First-principles data

r2SCAN+rVV10 run on one rhenium atom on an unsupported 1T-phase SnS₂ monolayer with one sulfur vacancy on the upper side, transition state for permeation through the layer finished: out-of-plane position relative to the sheet center plane = 1.14 Å, q_Bader(Re) = 0.40 e, Re magnetic moment (Hirshfeld) = 2.62 μB, total magnetic moment = 3 μB, nearest-neighbor Re–S distance = 2.54 Å, nearest-neighbor Re–Sn distance = 2.60 Å